Computed values

* bilayer of BiTeI (Te-Bi-I from the bottom) on BiTeI (I-Bi-Te from the bottom) in AcB AcB stacking, stacking written from the bottom layer up, anion sites capitalized: optB86b-vdW (remark: not checked against measurements; sensitive to the choice of valence shells) energy relative to the AcB CbA stacking -30.52 meV per unit cell, distance from the top atomic plane of the lower layer to the bottom atomic plane of the upper layer 2.943 Å